Simulation summary

Y₆InGe₂Te₃ (C2/m); r2SCAN+rVV10; interband part of Im ε(ω) at a photon energy of 3 eV: 9.4; interband part of Im ε(ω) at a photon energy of 5 eV: 9.0